Computed values

HSE06+D3 predicts that Bi$_{2}$Sb$_{4}$STe$_{8}$ (Cm, #8) has a calculated E$_{g}$ of 0.49 eV.
MACE-MPA-0 (machine-learned potential) gives Ba$_{2}$SrAu$_{3}$O$_{6}$ (C2/m, #12) a Hill-averaged shear modulus G$_{H}$ of 14.76 GPa, a VRH-averaged elastic modulus E of 39.84 GPa, a maximum phonon frequency at Γ (simulation cell) of 613.1 cm^-1, an E$_{mix}$ (ref. BaAuO$_{2}$ and SrAuO$_{2}$, both R$\bar{3}$m) of 1.174 meV/atom, a ν$_{H}$ of 0.350 and a polycrystalline P-wave velocity of 3.155 km/s.
HSE06 predicts that a neutral Li interstitial in TaW2SnS8 (Imm2) (24-atom cell, from the pure elements) (remark: doubtful: it includes the strain energy of another functional's geometry) has a ΔE$_{f}$ of -1.67 eV.
r2SCAN predicts that Mn$_{\mathrm{Cu}}$ (next to 8 Cu and 4 Ni) in NiCu$_{3}$ (P4/mmm, #123) (1 in 24) has a density of electronic states g(E) within roughly 0.4 eV on either side of the Fermi level of 0.634 states/eV per atom, a near-E$_{F}$ spin polarization of -22.01 %, a total spin magnetic moment of the cell of 5.636 μ_B and a maximum site-projected spin moment of 3.763 μ_B.
SevenNet-l3i5+D3(BJ) (machine-learned potential) predicts that a substitutional potassium impurity at the titanium site in TiO$_{2}$-II (Pbcn) (substitution level 1/8) has a substitution energy E$_{sub}$ of 10.56 eV.
HSEsol predicts that a neutral Sn vacancy in Pb3SnSSe3 (Amm2) (32-atom cell) (remark: doubtful: the cells may differ in a second way, such as a distortion that only some of them made, so their differences needn't come from the stated change) has a calculated widest gap in the density of states around E$_{F}$ of 0.470 eV and a calculated gap between the highest occupied and lowest unoccupied levels of 0.470 eV.
LDA gives Mg$_{2}$Ga$_{2}$Al$_{3}$ (C2/m, #12) a density of electronic states g(E) within roughly 0.2 eV on either side of the Fermi level of 0.295 states/eV per atom.
PBEsol predicts that a (001)-oriented NaVF$_{4}$ surface (P2$_{1}$/c, #14) (7.3 Å film) has a maximum site-projected spin moment of 1.620 μ_B.
BEEF-vdW predicts that Ni2AuCu (P4mm) has a net magnetization of 0.21 μ_B/atom.
PBEsol+DMFT predicts that a (11$\bar{2}$0)-oriented Mn$_{4}$AlSnC$_{2}$ surface (P$\bar{6}$m2, #187) (4.4 Å film) (remark: not the ground state) has a largest paramagnetic-state d-shell local moment at long times of 2.579 μ_B and a largest unscreened (instantaneous) d-shell local moment of 2.988 μ_B.
HSEsol+SOC gives a 2D form of InTaOBr$_{4}$ (C2, #5) (1 layer) a calculated E$_{g}$ of 1.63 eV.
HISS predicts that a (110)-oriented Gd$_{3}$CuO$_{6}$ surface (P$\bar{1}$, #2) (5.9 Å film) has a maximum site-projected spin moment of 6.911 μ_B.
r2SCAN predicts that a (010)-oriented Ge$_{2}$Sb$_{2}$SeTe$_{4}$ surface (Cm, #8) (5.9 Å film) has a CBM depth below vacuum of 3.79 eV.
r2SCAN predicts that a (10$\bar{1}$0)-oriented AuCu$_{5}$ surface (P$\bar{6}$2m, #189) (7.8 Å film) has a mean distance to the closest neighbouring atom of 2.486 Å, a z$_{max}$ − z$_{min}$ of the slab's atomic positions of 6.288 Å and a minimum interatomic distance of 2.425 Å.
mTASK predicts that a neutral Mn vacancy in K4MnCl6 (Im-3m) (44-atom cell) has a total spin magnetic moment of the cell of 13 μ_B and a maximum site-projected spin moment of 4.543 μ_B.
HSE06 gives La$_{2}$Fe$_{2}$Al$_{2}$C (C2/m, #12) a density of electronic states g(E) within roughly 0.2 eV on either side of the Fermi level of 0.381 states/eV per atom.
HSE06 gives Cs3KAu2P2 (Pm) a calculated widest gap in the density of states around E$_{F}$ of 1.363 eV and a calculated gap between the highest occupied and lowest unoccupied levels of 1.363 eV.
PBEsol predicts that a (010) film of BaIr2Sn2 (about 12 Å thick (on the ordered crystal's own axes), with Ge for the outermost Sn) has a work function Φ of 3.81 eV.
r2SCAN+rVV10 predicts that the (010) surface of Mg2ZnO3 (Cmmm) (6.4 Å film) has an ionization potential (IP) of 4.51 eV.
r2SCAN gives the (010) surface of Y2PdCuAl4 (Amm2) (8.5 Å film) a mean distance to the closest neighbouring atom of 2.634 Å, a z$_{max}$ − z$_{min}$ of the slab's atomic positions of 6.404 Å and a minimum interatomic distance of 2.513 Å.
LDA predicts that beta-MoB$_{2}$ has a density of electronic states g(E) within roughly 0.4 eV on either side of the Fermi level of 0.299 states/eV per atom.
HSE06 gives neutral Zr$_{\mathrm{Bi}}$ (site 2 of 2) in CaBi$_{2}$ZrO$_{6}$ (R3, #146) (30-atom cell, from the pure elements) a ΔE$_{f}$ of -5.12 eV.
HSE06 gives a 2D form of ZrSnSe$_{4}$ a calculated E$_{g}$ of 0.43 eV.
vdW-DF-C09 gives BaGaAl (P$\bar{6}$m2, #187) (remark: doubtful: it includes the strain energy of another functional's geometry) a heat of formation of -0.44 eV/atom.